Computed values

Crystal	Space group	Method	Distance between the nearest copper and germanium atoms [Å]	Distance between the nearest calcium and germanium atoms [Å]
Ca2Cu6Ge5	I4/mmm	r2SCAN	2.42	3.15